| formula | space group | system | theory | calculated bandgap [eV] |
|---|---|---|---|---|
| lithium niobite (LiNbO2) | P63/mmc | +1% biaxial strain parallel to (11-20), zero out-of-plane strain | HSE06@PBE | 2.3 |
| Ba3O7Pb2 | I4/mmm | - | LAK | 0.8 |